Calculated properties

regular Si-N bond near the interface of nitrided SiO2 on the polar faces of 4H-SiC, 0.3 Å into the amorphous SiO2 from interface 1, the Si face, (0001), of 4H-SiC against nitrided SiO2, total charge 0, reaction: among the atoms of Si-N + HCl, a step that breaks Si-C and Cl-H and forms Si-Cl, Si-C and N-H by r2SCAN meta-GGA (remark: one path at one site in one model; the reactants have a lower arrangement; not checked against measurements) -> energy of the initial state relative to the neutral site alone and HCl in the gas 1.88 eV